- Li2ScTaS4 (P2/m): DFT-PBE density of states N(E) averaged over approximately E_F ± 0.2 eV 0.361 states/eV per atom
- ZrGeSiN4 (Cm): DFT-PBEsol mean atomic volume 10.9 Å³/atom